Simulation summary

Task: estimate the SG4 result for rutile WO2.
Answer: calculated band gap 0.00 eV